Relaxed structures from a DFT study of interstitial Be at the As core of the 90° Shockley partial in GaAs (F-43m)

They can include metastable forms and reference structures, such as a clean host or a free molecule. Learned potentials proposed many of the starting structures, and made any amorphous part.

The defect in the dipole's cell (As288BeGa288, charge +2), relaxed in r2SCAN:
577
Lattice="19.6274 -19.6999 0.0151 21.968 19.6999 -0.0305 0 0 16.0337" pbc="T T T"
As 20.433 -16.826 0.01
Ga 22.725 -16 0.01
As 15.682 -13.529 0.01
As 22.622 -13.542 0.007
Ga 18.005 -12.708 0.011
As 10.982 -10.248 0.021
As 17.97 -10.249 0.008
Ga 20.288 -9.435 0.005
As 20.321 -6.975 0.005
As 27.167 -7.001 -0.001
Ga 22.633 -6.151 -0.001
Ga 8.598 -6.115 0.017
Ga 15.704 -6.138 0
As 8.504 -3.66 0.016
As 22.755 -3.69 0
As 29.581 -3.74 0.044
Ga 3.812 -2.865 0.014
Ga 18.188 -2.866 -0.001
As 18.532 -0.423 0
Ga 1.107 0.416 0.021
As 35.45 2.827 0.007
As 21.138 2.873 -0.005
As 14.359 2.999 -0.01
Ga 16.64 3.745 -0.001
Ga 23.465 3.713 -0.008
Ga 37.765 3.715 -0.012
As 30.603 6.111 0.031
As 16.713 6.182 0.004
As 23.581 6.165 -0.003
Ga 19.006 6.987 -0.003
Ga 25.909 6.98 0.001
Ga 32.942 6.965 -0.001
As 19.028 9.434 0.001
As 25.948 9.439 -0.002
Ga 14.446 10.186 0.027
Ga 21.325 10.264 -0.007
Ga 28.274 10.264 0.01
As 14.419 12.633 0.049
As 21.284 12.719 -0.011
As 28.248 12.726 -0.006
Ga 16.71 13.455 -0.01
Ga 23.589 13.545 -0.013
As 23.472 15.999 -0.022
Ga 18.86 16.805 -0.02
As 3.446 -0.416 0.077
Ga 7.908 0.393 0.058
Ga 30.585 3.629 0.083
Ga 31.912 -2.947 0.167
Ga 13.888 0.615 0.267
As 32.427 -0.591 0.727
Ga 11.642 0.603 1.303
As 34.704 -0.605 1.752
Ga 12.18 -6.049 1.943
As 12.242 -3.568 1.851
As 28.785 -0.432 1.95
Ga 24.311 0.439 1.935
As 10.97 2.927 1.895
Ga 8.705 6.997 1.945
As 16.986 -16.813 2.012
Ga 19.293 -15.983 2.015
As 19.172 -13.532 2.012
As 26.045 -13.506 1.988
Ga 14.478 -12.739 2.016
Ga 21.478 -12.717 2.009
As 14.468 -10.259 2.009
As 21.438 -10.261 2.006
As 28.291 -10.254 1.989
Ga 30.616 -9.608 2
Ga 9.819 -9.385 2.03
Ga 16.803 -9.431 2.014
Ga 23.737 -9.438 2.006
As 30.605 -7.051 2.011
As 16.841 -6.963 2.018
As 23.758 -6.982 2.005
As 9.83 -6.895 2.016
Ga 19.175 -6.15 2.011
Ga 26.053 -6.174 2.002
Be 30.619 -4.718 1.997
As 5.025 -3.67 2.026
As 19.304 -3.69 2.016
As 26.142 -3.717 1.995
Ga 35.154 -3.01 1.977
Ga 21.634 -2.852 2.002
Ga 28.399 -2.852 2.007
Ga 14.683 -2.809 1.978
As 21.965 -0.406 1.984
Ga 17.497 0.41 2.03
Ga 39.278 0.437 1.972
As 4.24 2.872 1.998
As 17.715 2.868 2.003
As 24.631 2.88 1.987
Ga 34.168 3.587 2.009
Ga 6.495 3.749 1.959
Ga 20.015 3.699 2.003
Ga 27 3.68 1.999
Ga 13.211 3.811 1.969
As 27.087 6.144 2
As 34.104 6.081 1.995
As 13.272 6.234 2.001
As 20.128 6.153 2.003
Ga 15.579 6.97 2.01
Ga 22.435 6.989 2.002
Ga 29.436 6.95 2.041
As 15.591 9.411 2.026
As 22.474 9.446 2.001
As 29.464 9.435 2.014
Ga 17.882 10.232 2.007
Ga 24.789 10.273 2.001
As 17.841 12.682 2.006
As 24.763 12.733 1.995
Ga 20.128 13.523 1.995
Ga 27.082 13.571 2.001
As 20.004 15.976 1.982
Ga 22.288 16.818 1.98
As 21.958 19.273 1.985
Ga 32.969 -6.356 2.122
Ga 7.347 -2.793 2.063
As 15.209 -0.399 2.059
Ga 4.649 0.422 2.065
As 31.711 2.788 2.14
As 7.03 -0.34 2.202
As 32.814 -3.873 2.268
Ga 31.032 0.429 2.462
As 11.755 -0.363 3.632
Ga 11.192 -2.753 3.912
As 38.078 -0.428 3.913
Ga 27.625 0.427 3.911
Ga 35.71 0.43 3.899
Ga 9.858 3.791 3.923
As 9.844 6.228 3.943
As 20.441 -16.824 4.018
Ga 22.734 -15.998 4.021
As 15.679 -13.539 4.015
As 22.618 -13.547 4.014
Ga 18.004 -12.716 4.014
Ga 24.908 -12.732 4.009
As 10.983 -10.258 4.027
As 17.972 -10.258 4.013
As 24.858 -10.281 4.008
Ga 27.15 -9.497 4.011
Ga 13.307 -9.384 4.005
Ga 20.29 -9.441 4.011
As 27.128 -7.056 4.004
As 20.325 -6.983 4.01
As 13.325 -6.896 3.983
Ga 22.632 -6.152 4.009
Ga 15.681 -6.107 4.02
Ga 8.676 -6 4.027
As 29.478 -3.92 3.957
As 36.214 -3.773 4.025
As 22.755 -3.696 4.002
As 15.778 -3.641 4.029
As 8.7 -3.494 4.03
Ga 3.786 -2.877 4.018
Ga 25.057 -2.86 4.001
Ga 18.158 -2.847 4.018
As 3.443 -0.423 4.017
As 25.336 -0.413 3.975
Ga 1.128 0.422 3.995
Ga 14.053 0.392 4.046
Ga 20.864 0.425 4.024
As 28.146 2.839 4.027
As 14.285 2.867 3.956
As 21.151 2.874 4.003
As 35.421 2.865 3.998
As 7.574 2.995 3.989
Ga 16.579 3.677 4.002
Ga 23.479 3.709 3.997
Ga 37.764 3.706 3.979
As 16.683 6.134 4.013
As 23.595 6.168 4.001
Ga 12.134 7.003 4
Ga 18.982 6.957 4.006
Ga 25.924 6.992 4.003
Ga 32.944 6.952 4.01
As 12.136 9.447 4.021
As 19.015 9.41 4.008
As 25.971 9.46 4.001
Ga 14.455 10.173 4.039
Ga 21.313 10.25 4.005
Ga 28.302 10.304 4.01
As 21.275 12.705 4
As 28.308 12.787 3.999
Ga 16.708 13.475 4.017
Ga 23.578 13.533 3.996
As 23.455 15.986 3.986
Ga 18.844 16.82 3.97
Ga 29.427 -6.383 4.077
As 18.521 -0.405 4.075
Ga 30.568 3.625 4.137
As 30.597 6.106 4.075
As 14.44 12.608 4.109
Ga 31.684 -2.981 4.317
Ga 8.069 0.604 4.287
As 31.153 -0.598 4.783
Ga 10.309 0.594 5.327
As 28.855 -0.61 5.756
As 34.779 -0.471 5.934
Ga 39.255 0.425 5.932
As 10.94 2.919 5.905
As 16.963 -16.822 6.016
Ga 19.278 -15.995 6.02
As 19.162 -13.541 6.022
As 26.041 -13.51 6.026
Ga 14.514 -12.696 6.02
Ga 21.47 -12.726 6.02
As 21.429 -10.269 6.018
As 28.303 -10.27 6.008
As 14.487 -10.231 6.006
Ga 30.599 -9.503 6.042
Ga 9.819 -9.389 6.03
Ga 16.819 -9.421 6.015
Ga 23.727 -9.45 6.013
As 16.855 -6.962 6.009
As 23.748 -6.997 6.013
As 9.829 -6.9 6.029
Ga 26.046 -6.213 6.025
Ga 12.177 -6.051 6.007
Ga 19.185 -6.15 6.013
As 26.128 -3.765 5.998
As 4.999 -3.7 6.014
As 19.316 -3.695 6.008
As 12.23 -3.565 6.005
Ga 28.405 -2.997 6.028
Ga 21.646 -2.859 6.01
Ga 35.087 -2.928 6.024
Ga 7.307 -2.813 6.013
As 21.982 -0.414 6.018
Ga 24.292 0.449 6.001
As 4.233 2.874 6.013
As 17.694 2.864 6.012
As 24.615 2.889 6.009
Ga 6.498 3.747 6.019
Ga 13.229 3.707 5.968
Ga 20.009 3.688 6.005
Ga 26.968 3.707 6.005
Ga 34.242 3.702 6.041
As 20.123 6.146 6.01
As 13.256 6.161 5.99
As 27.076 6.164 6.015
As 34.158 6.16 6.012
Ga 15.556 6.948 6.018
Ga 8.705 6.985 5.966
Ga 22.433 6.977 6.005
As 15.579 9.393 6.044
As 22.47 9.435 6.007
As 29.458 9.453 6.023
Ga 17.874 10.216 6.011
Ga 24.786 10.258 6.006
As 17.844 12.665 6.013
As 24.753 12.716 5.999
Ga 20.123 13.53 6.001
Ga 27.069 13.547 5.997
As 19.995 15.987 5.982
Ga 22.284 16.827 5.984
As 21.974 19.286 5.964
As 30.617 -7.065 6.063
Ga 32.907 -6.293 6.111
Ga 14.64 -2.781 6.056
As 6.749 -0.403 6.093
Ga 4.47 0.411 6.054
Ga 17.322 0.419 6.072
Ga 29.419 6.979 6.051
As 32.88 -3.862 6.201
As 14.931 -0.331 6.197
As 31.911 2.838 6.156
Ga 32.565 0.47 6.48
As 10.197 -0.39 7.636
Ga 10.815 -2.777 7.912
As 25.497 -0.419 7.938
Ga 27.876 0.426 7.915
Ga 35.938 0.401 7.892
Ga 9.871 3.76 7.925
As 20.432 -16.826 8.027
Ga 22.724 -16 8.027
As 15.683 -13.528 8.027
As 22.622 -13.543 8.024
Ga 18.006 -12.707 8.028
Ga 24.903 -12.688 8.017
As 10.982 -10.248 8.038
As 17.97 -10.248 8.024
As 24.873 -10.242 8.017
Ga 27.173 -9.45 8.011
Ga 13.317 -9.412 8.015
Ga 20.288 -9.434 8.022
As 20.323 -6.975 8.022
As 27.196 -6.999 8.021
As 13.356 -6.941 7.99
Ga 22.635 -6.152 8.02
Ga 29.491 -6.209 8.048
Ga 8.597 -6.115 8.034
Ga 15.704 -6.137 8.017
As 29.574 -3.751 8.03
As 36.231 -3.793 8.003
As 8.503 -3.66 8.033
As 15.833 -3.682 8.012
As 22.768 -3.692 8.012
Ga 3.809 -2.866 8.028
Ga 18.19 -2.866 8.018
Ga 25.084 -2.858 8.009
As 18.532 -0.423 8.018
As 38.228 -0.433 7.967
Ga 1.107 0.416 8.038
Ga 20.848 0.426 8.002
As 35.449 2.833 8.022
As 7.628 2.874 7.999
As 21.139 2.873 8.014
As 28.183 2.859 7.981
As 14.357 3 8.006
Ga 16.639 3.747 8.016
Ga 23.466 3.712 8.012
Ga 37.764 3.717 8.005
As 30.602 6.111 8.049
As 9.839 6.197 7.963
As 16.711 6.183 8.023
As 23.581 6.165 8.015
Ga 12.136 6.966 7.993
Ga 19.003 6.989 8.015
Ga 25.91 6.978 8.021
Ga 32.941 6.965 8.017
As 12.135 9.402 8.007
As 19.025 9.437 8.02
As 25.948 9.437 8.016
Ga 14.43 10.195 8.045
Ga 21.322 10.265 8.01
Ga 28.274 10.264 8.028
As 21.282 12.72 8.006
As 28.248 12.726 8.011
Ga 16.695 13.465 8.009
Ga 23.586 13.545 8.003
As 23.468 15.999 7.991
Ga 18.855 16.804 7.995
As 3.446 -0.417 8.093
Ga 7.907 0.392 8.074
Ga 30.584 3.63 8.106
As 14.411 12.638 8.094
Ga 31.877 -2.998 8.249
Ga 13.886 0.616 8.284
As 32.433 -0.616 8.748
Ga 11.642 0.603 9.319
As 34.726 -0.609 9.765
As 12.242 -3.568 9.868
As 10.969 2.926 9.911
As 16.985 -16.813 10.029
Ga 19.292 -15.984 10.032
As 19.171 -13.532 10.029
As 26.043 -13.513 10.005
Ga 14.477 -12.739 10.033
Ga 21.477 -12.717 10.026
As 14.469 -10.259 10.026
As 21.437 -10.262 10.023
As 28.303 -10.268 10.005
Ga 30.609 -9.522 10.017
Ga 9.819 -9.385 10.047
Ga 16.803 -9.43 10.031
Ga 23.735 -9.438 10.023
As 30.609 -7.09 10.023
As 16.841 -6.963 10.035
As 23.763 -6.984 10.021
As 9.83 -6.896 10.033
Ga 19.176 -6.151 10.028
Ga 26.061 -6.176 10.017
Ga 12.18 -6.049 9.96
As 5.022 -3.67 10.042
As 19.311 -3.691 10.032
As 26.165 -3.719 10.014
Ga 35.112 -3.026 10.021
Ga 21.645 -2.855 10.016
Ga 28.458 -2.921 10.024
Ga 14.683 -2.808 9.995
As 28.79 -0.471 9.97
As 21.97 -0.408 10.001
Ga 17.497 0.411 10.047
Ga 24.318 0.433 9.953
Ga 39.278 0.437 9.989
As 4.237 2.868 10.015
As 17.714 2.868 10.021
As 24.634 2.875 10.004
Ga 34.163 3.585 10.026
Ga 6.491 3.745 9.976
Ga 20.015 3.7 10.02
Ga 27.004 3.67 10.017
Ga 13.21 3.813 9.986
As 27.089 6.138 10.018
As 34.103 6.08 10.012
As 13.27 6.234 10.018
As 20.127 6.154 10.019
Ga 8.699 6.997 9.962
Ga 15.574 6.977 10.027
Ga 22.433 6.99 10.019
As 15.583 9.416 10.043
As 22.472 9.447 10.017
As 29.464 9.434 10.032
Ga 17.873 10.238 10.024
Ga 24.787 10.274 10.018
As 17.836 12.687 10.023
As 24.761 12.733 10.011
Ga 20.122 13.525 10.012
Ga 27.081 13.571 10.018
As 20.005 15.978 9.998
Ga 22.288 16.818 9.996
As 21.958 19.273 10.002
Ga 32.89 -6.303 10.134
Ga 7.345 -2.794 10.079
As 15.209 -0.397 10.076
Ga 4.647 0.419 10.082
Ga 29.436 6.95 10.059
As 7.029 -0.341 10.219
As 31.71 2.781 10.157
As 32.862 -3.872 10.26
Ga 31.031 0.415 10.465
As 11.755 -0.363 11.649
Ga 11.192 -2.752 11.929
As 38.079 -0.427 11.93
Ga 27.64 0.405 11.927
Ga 35.705 0.428 11.897
Ga 9.857 3.791 11.939
As 20.44 -16.825 12.035
Ga 22.733 -15.999 12.037
As 15.679 -13.539 12.032
As 22.617 -13.548 12.03
Ga 18.003 -12.716 12.031
Ga 24.907 -12.731 12.023
As 10.984 -10.259 12.044
As 17.972 -10.258 12.03
As 24.86 -10.282 12.023
Ga 27.15 -9.491 12.008
Ga 13.307 -9.384 12.022
Ga 20.289 -9.442 12.027
As 27.151 -7.054 12.017
As 20.325 -6.984 12.026
As 13.325 -6.897 11.999
Ga 29.452 -6.344 12.012
Ga 22.633 -6.154 12.021
Ga 15.681 -6.107 12.036
Ga 8.675 -6 12.044
As 29.474 -3.928 12.005
As 36.241 -3.767 12.041
As 22.76 -3.699 12.021
As 15.78 -3.641 12.045
As 8.699 -3.494 12.047
Ga 3.785 -2.878 12.035
Ga 25.067 -2.868 12.009
Ga 18.16 -2.847 12.032
As 3.442 -0.424 12.035
As 25.344 -0.42 11.993
Ga 1.128 0.421 12.012
Ga 20.865 0.424 12.038
As 28.149 2.826 12.046
As 14.284 2.869 11.974
As 21.151 2.874 12.019
As 35.42 2.865 12.014
As 7.573 2.994 12.005
Ga 16.578 3.679 12.018
Ga 23.479 3.708 12.011
Ga 37.762 3.706 11.995
As 16.681 6.136 12.028
As 9.845 6.226 11.957
As 23.595 6.167 12.016
Ga 12.134 7.005 12.018
Ga 18.98 6.959 12.022
Ga 25.924 6.991 12.017
Ga 32.943 6.951 12.026
As 12.13 9.437 12.022
As 19.013 9.412 12.022
As 25.971 9.459 12.016
Ga 21.311 10.251 12.021
Ga 28.302 10.304 12.027
As 21.273 12.706 12.016
As 28.307 12.787 12.016
Ga 16.696 13.483 12.033
Ga 23.576 13.533 12.013
As 23.454 15.986 12.003
Ga 18.858 16.823 11.994
As 18.521 -0.405 12.091
Ga 14.052 0.394 12.063
Ga 30.567 3.621 12.15
As 30.597 6.103 12.091
Ga 14.44 10.186 12.054
As 14.429 12.619 12.091
Ga 31.675 -3.029 12.25
Ga 8.068 0.603 12.304
As 31.16 -0.634 12.779
Ga 10.309 0.593 13.344
As 28.867 -0.618 13.795
Ga 28.384 -3.007 13.934
As 34.783 -0.471 13.945
Ga 39.254 0.424 13.945
As 10.94 2.919 13.922
As 16.962 -16.823 14.034
Ga 19.277 -15.996 14.037
As 19.161 -13.541 14.039
As 26.041 -13.51 14.041
Ga 14.514 -12.697 14.036
Ga 21.47 -12.727 14.036
As 21.428 -10.27 14.034
As 28.303 -10.27 14.012
As 14.487 -10.232 14.023
Ga 23.726 -9.451 14.023
Ga 30.599 -9.504 14.034
Ga 9.819 -9.389 14.047
Ga 16.818 -9.421 14.032
As 30.62 -7.066 14.027
As 16.854 -6.963 14.026
As 23.745 -6.999 14.028
As 9.829 -6.9 14.045
Ga 19.185 -6.15 14.028
Ga 26.042 -6.213 14.011
Ga 12.177 -6.051 14.024
As 26.112 -3.765 14.036
As 4.999 -3.7 14.031
As 19.315 -3.695 14.024
As 12.23 -3.565 14.021
Ga 21.644 -2.858 14.023
Ga 35.088 -2.929 14.018
Ga 7.307 -2.813 14.03
As 21.982 -0.414 14.034
Ga 24.292 0.449 14.01
As 4.233 2.874 14.03
As 17.694 2.864 14.027
As 24.615 2.888 14.024
Ga 6.498 3.747 14.035
Ga 13.229 3.707 13.988
Ga 20.009 3.687 14.02
Ga 26.968 3.708 14.015
As 20.123 6.146 14.025
As 13.256 6.161 14.007
As 27.076 6.164 14.029
As 34.158 6.157 14.029
Ga 15.556 6.949 14.034
Ga 8.705 6.985 13.976
Ga 22.433 6.977 14.02
As 22.47 9.434 14.022
As 29.458 9.453 14.039
Ga 17.875 10.215 14.027
Ga 24.786 10.258 14.021
As 17.845 12.663 14.021
As 24.753 12.716 14.015
Ga 20.125 13.529 14.018
Ga 27.069 13.547 14.014
As 20.005 15.987 14.004
Ga 22.291 16.827 14.006
As 21.974 19.286 13.982
Ga 32.91 -6.294 14.099
Ga 14.64 -2.781 14.072
As 6.75 -0.403 14.111
Ga 4.47 0.411 14.071
Ga 17.322 0.419 14.087
Ga 34.242 3.698 14.056
Ga 29.42 6.979 14.066
As 15.579 9.395 14.052
As 32.878 -3.861 14.175
As 14.931 -0.331 14.213
As 31.911 2.834 14.169
Ga 32.56 0.461 14.455
As 10.198 -0.39 15.653
Ga 10.816 -2.777 15.929
Ga 27.871 0.441 15.913
Ga 35.936 0.394 15.903
Ga 9.872 3.761 15.942
Ga 24.904 -12.688 16.031
As 24.871 -10.241 16.032
Ga 27.172 -9.457 16.009
Ga 13.317 -9.412 16.031
As 13.356 -6.941 16.007
Ga 29.46 -6.256 15.978
As 36.231 -3.803 15.999
As 15.831 -3.682 16.028
Ga 25.062 -2.846 16.023
As 25.494 -0.412 15.955
As 38.227 -0.435 15.985
Ga 20.847 0.426 16.016
As 7.629 2.876 16.015
As 28.181 2.869 15.998
As 9.839 6.201 15.977
Ga 12.136 6.964 16.011
As 12.142 9.412 16.007
